wurtzite GaN (P6_3mc, No. 186), B(Ga)–Mn(Ga), charge +2, spin 1, about Cs symmetry, nucleus: Ga with 4 N at 1.92 to 2.00 Å, 3.16 Å from the atom with the most spin, mean of 2 alike by r2SCAN on HSE06 geometries → quadrupole coupling eQVzz/h of ⁶⁹Ga 26.6 MHz, net spin on the atom (in its Voronoi cell) 0.011 electrons
OH-terminated α-cristobalite SiO2(101) with 4.9 single Si-OH groups per nm², band of the O-H stretch of weakly hydrogen-bonded OH bonded to Si (3 modes per cell) at the reacting site before the step O-HfBr3* + H2O → O-HfBr2(OH)* + HBr (earlier: HfBr4 binds at O-H and loses Br as HBr), 1.6 nm² cell by r2SCAN+rVV10 (remark: such values missed their lab check in r2SCAN+rVV10) → harmonic wavenumber (intensity-weighted mean) 3763 cm-1, harmonic wavenumber with D in place of H 2741 cm-1